First-principles data

Compound & Case & Method & Remark & Result \\
\hline
dried amorphous SiO2, with strained, exposed Si and 1.4 free OH per nm² & Hf atom (bonded to 4 N, and to O of the surface) of intact adsorbed Hf(NEtMe)4, coverage 0.69 per nm² & r2SCAN ΔSCF on r2SCAN+rVV10 geometries & its lab check passed, but had no case like this; one small patch, and a learned potential made the glass; the surface is metastable, as it has a lower form; its calibration, in a metal, may not carry over; at best metastable, as a reacted form is lower; less sure for a transition metal in a compound & Hf 4f7/2 core ionization energy (relative to the vacuum level of the surface with no adsorbate, calibrated using one experimental peak) 21.58 eV \\
monoclinic HfO$_2$ ($\bar{1}$11) surface after fluorination (18.3 × 10¹⁴ F atoms/cm²) & surface Hf atom (bonded to 3 F and 4 O; 2.7 Å below the surface's top heavy atom; one of 3 alike) & HSE06 ΔSCF on r2SCAN+rVV10 geometries & its lab check passed, but had no case like this; the surface is metastable, as it has a lower form; its calibration, in a metal, may not carry over; less sure for a transition metal in a compound & Hf 4f7/2 BE (vs. E$_{vac}$, one-point calibration to experiment) 24.72 eV \\
Al$_2$O$_3$ (amorphous, 7.2 surface OH per nm²) & Hf atom (bonded to 4 Br, and to 3 O of the surface) of intact adsorbed HfBr4, coverage 0.90 per nm² & PBEsol ΔSCF on r2SCAN+rVV10 geometries & its lab check passed, but had no case like this; one small patch, and a learned potential made the glass; the surface is metastable, as it has a lower form; its calibration, in a metal, may not carry over; a bond of the surface opens; less sure for a transition metal in a compound & Hf 4f7/2 core ionization energy (relative to the vacuum level of the surface with no adsorbate, calibrated using one experimental peak) 21.67 eV \\